formula; system; method; remark; result
reaction Al(acac)* → Al* + acac* on Al-terminated NiAl(100); acac: acetylacetonate; rev-vdW-DF2; this method puts whole depositions too far uphill; reaction energy for separately adsorbed reactants and products -0.66 eV
CH₃OH* → CH₂OH* + H* step on the (211) facet of Rh precovered with 1.7 hfac per nm²; 1.78 nm² cell, hfac: hexafluoroacetylacetonate; r²SCAN+rVV10//rev-vdW-DF2; "not checked against measurements; the layer has a lower arrangement that the search missed; the search may have missed a lower arrangement of the layer; the slab's lower magnetic state isn't used"; reaction energy for separately adsorbed reactants and products -0.12 eV
clean (001)-oriented β-Mo₂N slab; "etch step *NH + HCl(g) → Cl (on 2 Mo) + *NH-H (HCl splitting its H-Cl bond; once the site has reacted with 1 HCl), 1.44 nm² cell"; r²SCAN+rVV10; "not checked against measurements; r2SCAN+rVV10's magnetism here may be an artefact; the surface is metastable, as it has a lower form"; energy change from the separated reactants to the product -1.54 eV
the reaction Ni(iPr-amd)2* + H* → Ni(iPr-amd)* + HiPr-amd* on Si-terminated NiSi2(111); HiPr-amd: N,N'-diisopropylacetamidine, iPr-amd: N,N'-diisopropylacetamidinate; optB88-vdW//rev-vdW-DF2; this method puts whole depositions too far uphill; reaction energy for separately adsorbed reactants and products -1.46 eV
SiHCl₃* → SiCl₃* + H* on N-precovered, Si-terminated Mo₃Si(110) (11.8 N/nm²); 1.35 nm² cell; rev-vdW-DF2; "not checked against measurements; the surface itself rearranges; the layer rearranges into a lower form than its reference; the layer rearranges into a higher form than its reference, and a lower one may exist; the layer has a lower arrangement that the search missed; may include a further rebuilding of the surface"; reaction energy for separately adsorbed reactants and products -1.42 eV
cleavage of adsorbed SiH₃N(CH₃)₂ to adsorbed N(CH₃)₂ plus adsorbed SiH₃ on Si-terminated MnP-type RhSi(011) (b < a < c) precovered to 12.6 Si per nm²; 1.58 nm² cell; RPBE//rev-vdW-DF2; "not checked against measurements; the search may have missed a lower arrangement of the layer"; reaction energy for separately adsorbed reactants and products -0.66 eV
clean NiO(100); "etch step *OH + *OH → *O + H2O(g) (H2O forming from OH and a neighbouring OH; once the site has reacted with 2 HBr), 1.38 nm² cell"; rev-vdW-DF2//r²SCAN+rVV10; "not checked against measurements; no Hubbard U; other bonds change too; the initial surface may have a lower form"; ΔE to the separated products 0.51 eV
the reaction Ir(MeCp)(chd)* + O* → Ir(cyclo[CH2CHCHCHCHCH])(MeCp)* + OH* on Ir(100); chd: 1,3-cyclohexadiene; r²SCAN+rVV10//rev-vdW-DF2; "this method puts whole depositions too far uphill; an adsorbate's ring lies on the surface, and has nearly left its metal; a bond is so stretched that an adsorbate may be little more than its pieces"; reaction energy for separately adsorbed reactants and products -1.53 eV
CH₃CH* → CH₂CH* + H* over the clean Al-terminated D023-ZrAl₃(110) surface; -; optB88-vdW//rev-vdW-DF2; not checked against measurements; reaction energy for separately adsorbed reactants and products 0.51 eV
reaction Co(tmeda)* → Co* + tmeda* on Co/Si-terminated CoSi2(110); tmeda: tetramethylethylenediamine; optB88-vdW//rev-vdW-DF2; this method puts whole depositions too far uphill; reaction energy for separately adsorbed reactants and products -0.59 eV
otherwise clean Si(001)-2×1, with its top layer of Ge; "reaction SnH2* → SnH* + H* (decomposition of an adsorbed fragment; the group's H moves to a surface Ge atom that is bonded to its site) bridging neighbouring atoms of two dimers in one row (Ge and Ge), 2.36 nm² cell"; rev-vdW-DF2//r²SCAN+rVV10; "not checked against measurements; the reference surface relaxed to a lower form"; "ΔE -0.36 eV; reaction energy (to the product, at the best site found) -0.74 eV"
reaction CuO(Cp)* → CuO* + (Cp)* on Cu(111); -; RPBE//rev-vdW-DF2; this method puts whole depositions too far uphill; reaction energy for separately adsorbed reactants and products 0.47 eV
RuCl* → Ru* + Cl* step on the mixed Al–Ru-terminated RuAl(110) slab; -; rev-vdW-DF2; this method puts whole depositions too far uphill; reaction energy for separately adsorbed reactants and products 0.26 eV
amorphous SiBCN with 8 at.% H (Si₂₈B₂₄N₅₄C₈H₁₀ model); reaction B-C + CH3OH → B-OCH3 + H-C of one molecule with one B-C bond, at one 1.53 Å bond picked for a low transition state, with the attacked B bonded to 2 N and 1 C, and the leaving C to 2 B and 2 Si at angles of 86°, 113° and 129° to the bond; PBE0-D3(BJ) on r²SCAN+rVV10 geometries; "the same calculation in r2SCAN+rVV10 missed its lab check on reaction energies; the glass is a bond-switching model; this glass's gap and easiest reactions may be those of defects"; energy of reaction from the separated gas molecule and glass, negative when energetically favored -0.40 eV
clean GaN(10-10) surface; etch step F2(g) → 2 F (each on 1 Ga) (F2 breaking its F-F bond), 0.99 nm² cell; r²SCAN+rVV10; not checked against measurements; E_rxn (product minus isolated reactants) -5.91 eV
amorphous SiOCN with 11 at.% H (Si₄₀O₄₀N₁₈C₁₀H₁₄ model); reaction Si-O + HCl → Si-Cl + H-O of one molecule with one Si-O bond, at one 1.66 Å bond picked as typical, with the attacked Si bonded to 2 O, 1 N and 1 C, and the leaving O to 2 Si at an angle of 120° to the bond; rev-vdW-DF2 on r²SCAN+rVV10 geometries; "the same calculation in r2SCAN+rVV10 missed its lab check on reaction energies; the glass is a bond-switching model"; energy of reaction from the separated gas molecule and glass, negative when energetically favored 1.93 eV
dissociation of adsorbed CHNH to adsorbed CH and NH on Si-terminated HfSi(210) (lattice constants b < c < a); -; optB88-vdW//rev-vdW-DF2; not checked against measurements; reaction energy for separately adsorbed reactants and products -1.05 eV
surface reaction Cu(CH₃NC(CH₃)NCH₂)(ad) → Cu(ad) + CH₃NC(CH₃)NCH₂(ad) on Al/Cu-terminated η2-CuAl (001) in the b < c < a axis convention; -; optB88-vdW//rev-vdW-DF2; this method puts whole depositions too far uphill; reaction energy for separately adsorbed reactants and products -0.23 eV
SiH₃F(ads) → SiH₃(ads) + F(ads) on clean Si-terminated ZrSi₂(021), axes c < a < b; -; r²SCAN+rVV10//rev-vdW-DF2; not checked against measurements; reaction energy for separately adsorbed reactants and products -1.21 eV
β-Si3N4(10-10) with 4.5 NH2 and 4.5 NH per nm²; "etch step (*N)SiF3 + H2O(g) → *NH + SiF3(OH)(g) (H2O breaking the last Si-N back bond; once the site has reacted with 2 HF; the site also has a dative bond to *NH2), 1.32 nm² cell"; HSE06-D3(BJ)//r²SCAN+rVV10 with a CCSD(T) cluster correction; "not checked against measurements; the by-product is still bonded"; "reaction energy ΔE_r (free reactants to adsorbed products, desorption excluded) -1.08 eV; desorption energy of the gas-phase product 1.00 eV"
step in which adsorbed BH₃ and adsorbed F react to give adsorbed BH₂ and adsorbed HF on Pt(111); -; r²SCAN+rVV10//rev-vdW-DF2; not checked against measurements; reaction energy for separately adsorbed reactants and products -0.51 eV
reaction Si₃H₈* → SiH₃SiHSiH₃* + H* on Ni/Si-terminated NiSi(111) precovered with 1.9 (Cp) per nm²; 1.54 nm² cell; rev-vdW-DF2; not checked against measurements; reaction energy for separately adsorbed reactants and products -1.39 eV
AlH(CH₃)₂(ad) → Al(CH₃)₂(ad) + H(ad) on Al/Ir-terminated IrAl(110) precovered with 9.8 × 10¹⁴ F atoms/cm²; 1.02 nm² cell; optB88-vdW//rev-vdW-DF2; "this method puts whole depositions too far uphill; the surface itself rearranges; the layer rearranges into a higher form than its reference, and a lower one may exist; an adsorbed state may be short-lived; it may split as it lands; the layer has a lower arrangement that the search missed; the search may have missed a lower arrangement of the layer; may include a further rebuilding of the surface"; reaction energy for separately adsorbed reactants and products -0.13 eV
reaction AlCpI* → Al(Cp)* + I* on Al/Cu-terminated θ-CuAl2(101); -; optB88-vdW//rev-vdW-DF2; this method puts whole depositions too far uphill; reaction energy for separately adsorbed reactants and products -0.24 eV